Calculated properties

Within M06-SX, HfO2 (space group Pa-3, cubic) (remark: doubtful) is found to have a hole effective mass m_h* harmonically averaged over directions of 1.120 m_0.
CH7P7O4 (space group Pc, monoclinic) (at 1.5 GPa) was studied in HSE06+D3(BJ) (remark: doubtful), where its hole effective mass m_h* harmonically averaged over directions equals 1.264 m_0.
Within PBEsol+D3, parawollastonite-type CdSiO3 (+2% uniaxial strain along [010]) (remark: doubtful) is found to have a hole effective mass m_h* harmonically averaged over directions of 2.931 m_0.
Within mBJ, Na5H4F (space group R-3m) (+0.5% biaxial strain in the (0001) plane) (remark: doubtful) is found to have a hole effective mass m_h* harmonically averaged over directions of 4.746 m_0.
C28H12F4N4O2S2 (space group P-1, triclinic) (at 4 GPa) was studied in r2SCAN+D4 (remark: doubtful), where its hole effective mass m_h* harmonically averaged over directions equals 0.891 m_0.
Within TPSS, Cu2AgInTiSe4 (space group P-42m, tetragonal) (remark: doubtful) is found to have a hole effective mass m_h* harmonically averaged over directions of 1.043 m_0.
Sc3IrO6 (space group R-3, rhombohedral) was studied in DFT-PBEsol, where its hole effective mass m_h* harmonically averaged over directions equals 2.317 m_0.
C18H16N4O2 (space group P-1) (at 2 GPa) was studied in DFT (LDA) (remark: doubtful), where its hole effective mass m_h* harmonically averaged over directions equals 3.396 m_0.